Computed values

With RPBE on r²SCAN geometries, we obtain for Ir on V's site in V2AlC in P63/mmc (remark: not checked against measurements) a heat of solution of iridium (references: bulk Ir and bulk V) of 1.37 eV. With PBEsol on r²SCAN geometries, we obtain for N-site Ni in hexagonal Ta<sub>5</sub>N<sub>6</sub> in P6<sub>3</sub>/mcm, No. 193 (remark: not checked against measurements) a solution energy of Ni relative to bulk Ni and N<sub>2</sub> of 3.21 eV.